Computed values

Gd₂CoAl₄Ge₂(101) in I4/mmm, tetragonal, 8.0 Å thick film / HSE12s (remark: doubtful: it includes the strain energy of another functional's geometry) / surface energy: 1.33 J m⁻²
ZrHgS₂(100) in C2/c, monoclinic, 6.2 Å thick film / DFT-PBEsol / mean distance to the closest neighbouring atom: 2.609 Å / geometric slab thickness excluding atomic radii: 5.600 Å / minimum interatomic distance: 2.426 Å
K₂HfH₂F₄ in Amm2, orthorhombic / DFT-PBEsol / static dielectric constant ε0: 7.8
InGa₂Al₂B₃P₈ in P2, monoclinic / MACE-MPA-0 (machine-learned potential) / compression modulus: 85 GPa
PdAuBi₆(112̄0) in R3̄, rhombohedral, 7.0 Å thick film / hybrid DFT (HSE06) / density of states within about 0.2 eV of the Fermi energy: 0.236 states/eV per atom
Hf₆ZrTi₂(101̄0) in P6/mmm, hexagonal, 12.6 Å thick film / hybrid DFT (HSE06) / computed VBM–CBM gap: 0.00 eV
Sr₂SbBr(112̄0) in R3̄m, rhombohedral, 7.1 Å thick film / HSE12 / computed smallest direct gap: 1.097 eV
Mo₃Pt₂N in P4₁32, cubic / r2SCAN+SOC (remark: doubtful: it includes the strain energy of another functional's geometry) / E_f: -0.40 eV per atom
In₇NAs₆ in R3m, rhombohedral, neutral indium monovacancy (V_{In}) (site 1 of 7), 42-atom supercell, elemental reference states / DFT (r2SCAN) / formation enthalpy: 3.80 eV
MgCdSSe in Pm, monoclinic / DFT (LDA) (remark: doubtful) / hole effective mass mh* harmonically averaged over directions: 0.655 m_0
Cd₂ZnS₃(100) in Pmn2₁, orthorhombic, 8.0 Å thick film / GAM / ionization potential: 6.14 eV
HfZrMoN₃ in P6₃mc, hexagonal, neutral molybdenum antisite on the zirconium site (Mo_{Zr}), 48-atom supercell, elemental reference states / DFT (r2SCAN) / formation enthalpy: 2.66 eV
PdNiGe in P-62m, (10-10) surface, 21.5 Å film / DFT (r2SCAN) / mean distance to the closest neighbouring atom: 2.404 Å / geometric slab thickness excluding atomic radii: 20.14 Å / minimum interatomic distance: 2.319 Å
MgScPt in P31m, trigonal, gold on the platinum site (Au_{Pt}) (next to 6 Mg and 3 Sc), substitution level 1/18 / HISS / density of states within about 0.4 eV of the Fermi energy: 0.522 states/eV per atom
SrSnS₂(100) in Pmn2₁, orthorhombic, 4.1 Å thick film / SevenNet-l3i5 (machine-learned potential) / surface energy: 0.37 J m⁻²
Sc₃Rh₂PdGa₃ in P31m, trigonal, neutral gallium antisite on the rhodium site (Ga_{Rh}), 27-atom supercell, elemental reference states / DFT-PBEsol / formation enthalpy: 0.46 eV
Ni₈InSn₂(001) in Immm, orthorhombic, 5.5 Å thick film / DFT (LDA) / density of states within about 0.2 eV of the Fermi energy: 1.123 states/eV per atom
VCo₈ in I4/mmm, tetragonal / DFT-PBEsol (remark: doubtful) / density of states within about 0.2 eV of the Fermi energy: 1.196 states/eV per atom / spin polarization around the Fermi energy: -56.44 % / polycrystalline shear modulus in the Voigt-Reuss-Hill approximation: 120.5 GPa / Young's modulus (Voigt–Reuss–Hill average): 309.0 GPa / elastic stiffness coefficient c11: 428.2 GPa / elastic stiffness coefficient c12: 90.05 GPa
Hg3AsS4Br in P63mc, In substituting for Hg, 1 in 12 / PBEsol+D3(BJ) (remark: doubtful: it includes the strain energy of another functional's geometry) / ΔE_sub: -0.06 eV
La₃TiAlS₇ in P6₃, hexagonal, bromine on the sulfur site (Br_{S}) (site 3 of 3), substitution level 1/14 / hybrid DFT (HSE06) (remark: doubtful: the cells may be in different spin or electronic states, so their differences needn't come from the stated change) / density of states within about 0.4 eV of the Fermi energy: 0.024 states/eV per atom
InGeGaTe₃(112̄0) in P3m1, trigonal, 6.3 Å thick film / DFT (r2SCAN) (remark: doubtful: the gap is so narrow that the bands may be crossed or inverted) / computed smallest direct gap: 0.482 eV
Heusler MnRh₂Al(110), 6.3 Å thick film / DFT-PBEsol (remark: doubtful) / spin polarization around the Fermi energy: 33.43 %
PbCu₂O₃ in Cmmm, orthorhombic / DFT-PBEsol (remark: doubtful: it relaxed to a cell whose proportions differ from the given one's by over 8%) / computed VBM–CBM gap: 0.00 eV
TiGa6 in P63/mmc, Nb substituting for Ti, 1 in 6 / DFT-PBEsol / ΔE_sub: 0.58 eV